First-principles data

At the r2SCAN+rVV10 level, BeAl2Sn2N4 in R-3m, rhombohedral shows a formation energy of -0.71 eV/atom.
At the r2SCAN+U+rVV10 level, Mn(O2)(SO4)·4H2O in C2/c, monoclinic shows a crystal density of 2.32 g/cm³.
According to r2SCAN meta-GGA, a (221) slab of NaCaY2Mn2Zr2O12 in Cc, monoclinic (remark: may be polar) has a surface energy per unit area of 1.28 J m⁻².
According to HSE06 hybrid DFT, Al5O3N3 in Pmm2, orthorhombic has a calculated minimum direct energy gap of 5.18 eV.
According to r2SCAN meta-GGA, a (001) slab of NbV2Si in P42/mmc, tetragonal has a surface energy per unit area of 2.23 J m⁻².
According to the RPA on the spins' coupling (on r2SCAN+U's orbitals), Mn(NH2)2 in I-42d, tetragonal has a RPA ferromagnetic stabilization energy of -81 meV per magnetic atom and a J_RPA for the M–X–M superexchange path of -20.3 meV.
At the r2SCAN meta-GGA level, Li2BiIO5 in P3 shows a total magnetic moment per atom of 0.00 μ_B/atom.
At the HSE06 hybrid DFT level, orthorhombic BaCu2S2 shows a calculated E_gap of 2.07 eV. Measurements on it find a band gap of 2.3 eV (α).
According to r2SCAN meta-GGA, the (110) surface of LiMnP in Pbam has a surface energy per unit area of 0.51 J m⁻².
According to r2SCAN meta-GGA, BiReO4 in Cmcm, orthorhombic has a shear modulus G of 70 GPa and a Young's modulus E of 181 GPa.
At the r2SCAN meta-GGA level, CoGa2Al6 in P-62m, hexagonal shows a crystal density of 4.25 g/cm³, an energy above the convex hull of competing phases of 54 meV/atom, an E_coh of 3.67 eV/atom and a DOS at the Fermi level of 0.26 per eV per atom.
At the r2SCAN meta-GGA level, Cu6ZnSn in P-1, triclinic shows a total magnetic moment per atom of 0.00 μ_B/atom.